DFT results

| Compound | System | Method | Remark | Result |
|---|---|---|---|---|
| amorphous HfO2 with 6.7 OH per nm² | reaction [C4H9S]* + ZnEt2 → Et* + [C4H9S]ZnEt (ZnEt2 = diethylzinc) at a full inhibitor layer of butanethiol (bound by BuSH + OH* → C4H9S* + H2O; 3.3 per nm²), less one molecule per cell,, 1.19 nm² cell, gas at 10 Pa | transition-state theory on HSE06-D3(BJ)//r2SCAN+rVV10 | not checked against measurements; one patch of a glass that a learned potential made; the product can fall back, so it assumes a further step that takes 1 s; with estimated vibrations | log10 of the net rate per site in s⁻¹, ignoring competing reactions (150 °C) -15.1; log10 of the net rate per site in s⁻¹, ignoring competing reactions (250 °C) -14.4; log10 of the net rate per site in s⁻¹, ignoring competing reactions (350 °C) -11.5 |
| clean TiN (100) facet | reaction [C4H9S]* + GaCl3 → Cl* + [C4H9S]GaCl2 at a full inhibitor layer of butanethiol (bound by BuSH → C4H9S* + ½ H2; 5.6 per nm²), in-plane cell area 1.78 nm², pressure of the gas 10 Pa | transition-state theory on rev-vdW-DF2//r2SCAN+rVV10 | not checked against measurements; from a constrained structure, not a true saddle; in the adsorbed product the ligand only bridges to the surface; other bonds change too; the reference layer relaxed to a lower form; the top may be a constrained point on the way into the layer; with estimated vibrations | log10 of the reverse rate constant in s⁻¹ (250 °C) -0.1 |
| amorphous SiO2 with 4.1 OH per nm² | reaction O-H* + Mn(iPr-amd)2 → O-Mn(iPr-amd)* + HiPr-amd (Mn(iPr-amd)2 = bis(N,N'-diisopropylacetamidinato)manganese), 1.45 nm² cell, gas at 10 Pa | transition-state theory on HSE06-D3(BJ)//r2SCAN+rVV10 | r2SCAN+rVV10 missed its lab check on sticking probabilities; an upper limit; no saddle was found; one patch of a glass that a learned potential made; the slab has a lower form | log10 of the reaction probability per collision (250 °C) 0.0 |
| clean Ru(0001) | reaction Hf(NMe2)4 → Hf(NMe2)3* + NMe2* (Hf(NMe2)4 = tetrakis(dimethylamido)hafnium) at a full inhibitor layer of pentanenitrile (bound by BuCN → C5H8N* + ½ H2; 2.5 per nm²), simulation cell cross-section 1.57 nm² | optB88-vdW//r2SCAN+rVV10 | not checked against measurements; the inhibitors move aside, over an unknown barrier | reaction energy (from the separated reactants to the adsorbed products) 0.25 eV |
| clean Cu(111) | reaction Ru(PhEt)(Et-chd) → Ru(Et-chd)* + PhEt* (Ru(PhEt)(Et-chd) = (1-ethyl-1,4-cyclohexadiene)(ethylbenzene)ruthenium) at a full inhibitor layer of 3-hexyne (bound by hexyne → C6H9* + ½ H2; 2.7 per nm²), less one molecule per cell,, simulation cell cross-section 1.48 nm² | rev-vdW-DF2//r2SCAN+rVV10 | not checked against measurements; the inhibitors move aside, over an unknown barrier | reaction energy (from the separated reactants to the adsorbed products) -0.03 eV |
| bare W(110) | reaction [C6H5N]H* + Ru(EtCp)2 → [C6H5N]Ru(EtCp)* + EtCpH (Ru(EtCp)2 = bis(ethylcyclopentadienyl)ruthenium) at a full inhibitor layer of aniline (bound by aniline → C6H6N* + ½ H2; 2.7 per nm²), 1.48 nm² cell, gas at 10 Pa | transition-state theory on r2SCAN+rVV10 | not checked against measurements; an upper limit; with estimated vibrations | log10 of the prefactor of the reaction from the adsorbed state in s⁻¹ (250 °C) 12.6; log10 of the rate constant of the reaction from the adsorbed state in s⁻¹ (250 °C) -18.6 |
| NH2/NH-terminated amorphous Si3N4 (4.3 NH2/nm², 4.3 NH/nm²) | reaction N-H* + Ir(MeCp)(chd) → N-Ir(chd)* + MeCpH (Ir(MeCp)(chd) = (1,3-cyclohexadiene)(methylcyclopentadienyl)iridium), in-plane cell area 1.16 nm², pressure of the gas 10 Pa | transition-state theory on HSE06-D3(BJ)//r2SCAN+rVV10 | r2SCAN+rVV10 missed its lab check on sticking probabilities; a higher saddle may lie on the way; includes a surface proton's move; its edge-sharing tetrahedra may be unusually reactive; one patch of a glass that a learned potential made; the slab has a lower form | log10 of the reverse rate constant in s⁻¹ (250 °C) 7.7 |
| silicon (100) surface, 2×1 dimer reconstruction, with one hydrogen atom on each dimer atom | reaction Si-H* + MoO2(acac)2 → Si-(MoO2(acac)2·H)* (MoO2(acac)2 = bis(acetylacetonato)dioxomolybdenum), simulation cell cross-section 2.36 nm² | r2SCAN+rVV10 | this method missed its lab check on barriers; a spin crossing wasn't calculated; the path was followed in a higher electronic state | activation barrier (from the adsorbed state) 1.03 eV; transition-state energy (relative to the separated reactants) 0.24 eV |